Formula  Symmetry  System  Method  Result
SnNi2Pd  P4/mmm, no. 123  -  PET-OMat-S (machine-learned potential)  incompressibility 158 GPa
GaZr4PN2  P-6m2, no. 187  -  PBEsol  frequency of the lowest Γ-point optical mode (negative values denote imaginary frequencies) 95.76 cm^-1
Zr4InC2S  P-6m2  neutral S vacancy, 32-atom cell  r2SCAN+SOC  density of electronic states g(E) within roughly 0.4 eV on either side of the Fermi level 0.282 states/eV per atom
BiHfMg  P4/nmm, no. 129  (100) surface plane, 10.8-Å-thick slab  LDA  density of electronic states g(E) within roughly 0.2 eV on either side of the Fermi level 0.507 states/eV per atom